Simulation summary

With r2SCAN+U, we obtain for CrF2MgO8P2V in P-1, no. 2 (at 300 K) a median free path (heat carriers) of 16 nm, a median speed (heat carriers) of 3.5 km/s and a median lifetime (heat carriers) of 4.7 ps. With r2SCAN meta-GGA, we obtain for LaMg2VN4 (lanthanum magnesium vanadium nitride) in Pmn2_1, no. 31 (at 300 K) a median free path (heat carriers) of 76 nm, a median speed (heat carriers) of 2.9 km/s and a median lifetime (heat carriers) of 23 ps. With r2SCAN+U, we obtain for CuNiF4 (copper nickel fluoride) in P2_1/c, no. 14 (at 600 K) a median free path (heat carriers) of 6.6 nm, a median speed (heat carriers) of 2.7 km/s and a median lifetime (heat carriers) of 2.1 ps. With r2SCAN meta-GGA, we obtain for ZnSiF6 in R-3 (at 600 K) a median free path (heat carriers) of 9.2 nm, a median speed (heat carriers) of 3.3 km/s and a median lifetime (heat carriers) of 2.5 ps. With r2SCAN+U, we obtain for Mn3(PO4)2 in P21/c (at 300 K) a median free path (heat carriers) of 5.8 nm, a median speed (heat carriers) of 2.6 km/s and a median lifetime (heat carriers) of 2.0 ps. With r2SCAN+rVV10, we obtain for LaYTe3 (lanthanum yttrium telluride) in Cmcm, no. 63 (at 300 K) a median free path (heat carriers) of 6.7 nm, a median speed (heat carriers) of 1.6 km/s and a median lifetime (heat carriers) of 5.1 ps. Calculations on SrCaVF6 (strontium calcium vanadium fluoride) in P-31c, no. 163 (at 300 K) with r2SCAN+U yield a median free path (heat carriers) of 19 nm, a median speed (heat carriers) of 2.5 km/s and a median lifetime (heat carriers) of 6.7 ps. Calculations on DyPS4 in I4_1/acd, no. 142 (at 600 K) with r2SCAN meta-GGA yield a median free path (heat carriers) of 27 nm, a median speed (heat carriers) of 2.4 km/s and a median lifetime (heat carriers) of 9.2 ps.